Simulation summary

- K2Mn2STeSe (space group Cm): PBEsol0 net moment 1.4 μB/atom
- Cr3Rh4 (space group I4/mmm), -1.5% biaxial strain in the (001) plane: v2-sregTM density of states within about 0.2 eV of the Fermi level 0.933 states/eV per atom
- ScHfCoNi (space group F-43m), +3.38% shear strain between [001] and [110]: r²SCAN computed band gap 0.0 eV
- ScTe2 (space group Immm), +1% uniaxial strain along [010]: GGA-PBEsol (remark: doubtful) energy relative to the unstrained cell 0.963 meV/atom